First-principles data

P4_32_12 Cu2S(100)/P-4m2 AlInP2(100) [zincblende (110)] junction
functional: r2SCAN+rVV10 with HSE06 band edges
valence offset (film less substrate): 0.18 eV
conduction offset (film less substrate): -0.69 eV